According to r2SCAN+U shifted to the HSE06 gap, Ti2CoSr3O9 (P-3m1, no. 164) has a n(0) of 2.45, an ion-clamped dielectric constant of 5.99, a RI at 589 nm of 2.69, a birefringence in the long-wavelength limit of 0.003, an optical anisotropy Δn (589 nm) of 0.016 and an absorption threshold for vertical transitions at α = 1 μm⁻¹ of 2.58 eV.